Simulation summary

LiMn₆Sn₆ (P6/mmm, hexagonal); r²SCAN; calculated density 6.91 g/cm³; ΔE vs. competing phases 18 meV/atom; cohesive energy of the solid 3.20 eV/atom; DOS at the Fermi level 0.59 per eV per atom
AlGaLi₂O₄ (R3m, rhombohedral); r²SCAN; ΔH_f -2.52 eV/atom
Ba₂IrNiO₆ (R3̄m, rhombohedral); r²SCAN; ΔH_f -1.92 eV/atom
GePd₃ (Cmcm, orthorhombic); r²SCAN; cell volume per atom 15.3 A^3/atom